First-principles data

DFT (r2SCAN) predicts that Ca<sub>3</sub>MgZn (Cmcm) has a spectral position of the reflectivity minimum of 490 nm and a reflectivity at the dip wavelength of 42 %.

r²SCAN+rVV10 predicts that K<sub>3</sub>TaTeSe<sub>3</sub> (R3m) has a calculated lowest direct bandgap of 2.23 eV and a calculated band gap including spin-orbit coupling of 2.08 eV.

DFT (r2SCAN) predicts that Rb3HoEr2O6 (C2/m) (remark: 4f levels left out) has a formation energy relative to the convex hull of 0.0 meV per atom and a volumetric mass density of 7.07 g cm⁻³.

DFT (r2SCAN) predicts that Y<sub>6</sub>SbP<sub>2</sub>S<sub>3</sub> (C2/m) has a shear modulus of 55.9 GPa, a Young's modulus (Y) of 138 GPa, a Poisson's ratio ν of 0.23, a volumetric mass density of 4.84 g cm⁻³, a bulk modulus (K) of 84.8 GPa and an elastic anisotropy index Aᵁ of 0.61.

DFT (r2SCAN) predicts that CaHgSiO<sub>4</sub>·H<sub>2</sub>O (Cc) has a nearest-neighbour bond length d(H–O) of 0.99 Å, a nearest-neighbour bond length d(Si–O) of 1.61 Å, a nearest-neighbour bond length d(Hg–O) of 2.05 Å and a nearest-neighbour bond length d(Ca–O) of 2.31 Å.

DFT (r2SCAN) predicts that Ti<sub>3</sub>Zn<sub>3</sub>O (Fd-3m) has a lightness in the CIE L*a*b* color space of 75, an a* value of 1, a b* value of 4 and a CIELAB chroma C* of 4.

hybrid DFT (HSE06) predicts that C21H17NO (P21) has a calculated bandgap energy of 3.67 eV.

DFT (r2SCAN) gives CuInBi (F-43m) a lightness in the CIE L*a*b* color space of 89, an a* value of -1, a b* value of 4 and a CIELAB chroma C* of 4.